Computed values

crystal  symmetry  case  theory  result
TiCo6Ge4Si2  P-6m2  -  AM05  formation energy per atom -0.50 eV atom⁻¹
Y$_{2}$Sc$_{2}$GaN$_{5}$  No. 160  -3% biaxial strain in the (0001) plane, other dimensions held  MS2  directionally averaged hole effective mass (harmonic mean) 0.503 m_0
lithium chloride  No. 186  -  GGA-PBE  lowest zone-center optical phonon frequency (negative if imaginary) 73.53 cm^-1
molybdenum disulphide  -  atomically thin sheet, -0.8% uniaxial strain in its plane, at right angles to a shortest lattice vector  GGA-PBE  ionisation energy 5.95 eV
ordered In$_{0.75}$Al$_{0.25}$N  No. 6  +2% uniaxial strain along [100]  PBE0@PBE  calculated minimum direct energy gap 1.853 eV
Sr$_{2}$NbSnO$_{6}$  No. 123  at 12 GPa  GGA-PBE  average volume per atom 13.0 Å³ per atom
ZrTi3Si3Ge  Pm  +1.6% biaxial strain in the (001) plane  GGA-PBE  D(E) averaged from about 0.2 eV below to about 0.2 eV above E$_{F}$ 0.312 states/eV per atom; elastic strain energy 6.417 meV/atom; average in-plane stress (tensile positive) 3.896 GPa
YSc$_{2}$Al$_{3}$N$_{6}$  No. 8  -  GGA-PBEsol  mean bond length between the Al site and its 6 nearest neighbours 2.158 angstrom
Hf$_{5}$C$_{2}$N$_{3}$  No. 166  -  PET-MAD-S 1.6 (machine-learned potential)  bulk modulus K 219 GPa
Ga$_{3}$PAs$_{2}$  No. 119  on the lattice of In3PAs2  PET-OMAD-S (machine-learned potential)  Voigt–Reuss–Hill shear modulus 30.35 GPa; E$_{VRH}$ 60.90 GPa; single-crystal elastic constant C11 62.67 GPa; single-crystal elastic constant C12 -4.83 GPa; single-crystal elastic constant C13 3.22 GPa; single-crystal elastic constant C33 55.36 GPa
TaVP$_{2}$  No. 5  -  r²SCAN  lattice constant a 4.606 angstrom; b-axis lattice constant 11.07 angstrom; c lattice constant 7.235 angstrom; calculated density 8.354 g/cm3; mean distance to the closest neighbouring atom 2.425 angstrom; lattice parameter β (conventional cell) 108.1 degrees
Pb$_{3}$HfNb$_{2}$O$_{9}$  No. 65  -3% biaxial strain in the (001) plane  MACE-MPA-0 (machine-learned potential)  elastic strain energy 26.53 meV/atom; average in-plane stress (tensile positive) -10.75 GPa